Computed values

Compound & Case & Functional & Remark & ZPE shift of the forward reaction barrier, from the adsorbed state [eV] & ΔE$_{ZPE}$ of the TS with respect to the separated reactants [eV] \\
\hline
otherwise H-covered Si(110) & reaction GeH4(g) → GeH3* + H* (dissociative adsorption) at two top atoms that surface each other across a trough (bare Si and bare Si), 1.25 nm² cell & r2SCAN+rVV10 & the saddle may be that of another motion & -0.02 & 0.01 \\